Simulation summary

| Formula | Space group | Method | Remark | Result | observed |
|---|---|---|---|---|---|
| ordered Ge$_{0.2}$Si$_{0.8}$ | I$\bar{4}$m2, No. 119 | PBEsol | - | computed energy band gap 0.40 eV | Ge0.2Si0.8 (alloy, amorphous): optical gap = 1.62 eV (film, hydrogenated (a-Si1-xGex:H), glow discharge) |
| CsGeTaS$_{5}$ | P$\bar{1}$, No. 2 | r2SCAN | doubtful | directionally averaged hole effective mass (harmonic mean) 1.107 m₀ | - |